Within r2SCAN, InP4N7 [Pmn2_1] is found to have an energy above the ground-state hull of 61 meV atom⁻¹, an energy of cohesion of 4.54 eV/atom and a theoretical density of 3.93 g/cm³. Within r2SCAN, SrAg2O2 [I41/amd] is found to have an energy above the ground-state hull of 49 meV atom⁻¹, an energy of cohesion of 3.92 eV/atom and a theoretical density of 6.68 g/cm³. In experiments on AlNaO2 (Pna21), the density is 2.693 g/cm³ (β). Within r2SCAN, β-AlNaO2 is found to have an energy above the ground-state hull of 0.0 meV atom⁻¹, an energy of cohesion of 5.40 eV/atom and a theoretical density of 2.77 g/cm³. post-perovskite RuCaO3 was studied in r2SCAN, where its energy above the ground-state hull equals 0.0 meV atom⁻¹, its energy of cohesion equals 5.45 eV/atom and its theoretical density equals 5.63 g/cm³. In experiments on HfCaO3 (Pnma), the formation enthalpy is -433 kcal/mol (298 K). Within r2SCAN, HfCaO3 [R-3c] is found to have an energy above the ground-state hull of 32 meV atom⁻¹, an energy of cohesion of 7.02 eV/atom, a theoretical density of 6.85 g/cm³ and an E_form (SOC) of -3.620 eV/atom. Within r2SCAN, Cu2BaO4 [I4_1/a] is found to have an energy above the ground-state hull of 42 meV atom⁻¹, an energy of cohesion of 4.43 eV/atom and a theoretical density of 5.87 g/cm³. Ag2CaTe2 [P-3m1] was studied in r2SCAN+rVV10, where its energy above the ground-state hull equals 23 meV atom⁻¹, its energy of cohesion equals 3.51 eV/atom, its theoretical density equals 6.28 g/cm³ and its E_form (SOC) equals -0.788 eV/atom. Within r2SCAN, RhGdSr3O6 [R-3c] is found to have an energy above the ground-state hull of 0.0 meV atom⁻¹, an energy of cohesion of 5.68 eV/atom and a theoretical density of 6.51 g/cm³. Within r2SCAN, WSiO5 [C2/c] is found to have an energy above the ground-state hull of 62 meV atom⁻¹, an energy of cohesion of 6.39 eV/atom, a theoretical density of 5.51 g/cm³ and an E_form (SOC) of -2.546 eV/atom. Within r2SCAN+rVV10, CaAl2Si2-type Cd2BaAs2 is found to have an energy above the ground-state hull of 0.0 meV atom⁻¹, an energy of cohesion of 3.00 eV/atom and a theoretical density of 6.25 g/cm³. Experimentally, Al4SrO7 (β, orthorhombic, Cmme) has a density of 4.84 g/cm³ (single crystal, X-ray density, phase prepared at high pressure). Al4SrO7 [Pmn2_1] was studied in r2SCAN, where its energy above the ground-state hull equals 81 meV atom⁻¹, its energy of cohesion equals 6.25 eV/atom and its theoretical density equals 3.20 g/cm³. Ta3LuO9 [P2_1/m] was studied in r2SCAN, where its energy above the ground-state hull equals 5 meV atom⁻¹, its energy of cohesion equals 7.42 eV/atom, its theoretical density equals 9.07 g/cm³ and its E_form (SOC) equals -3.281 eV/atom.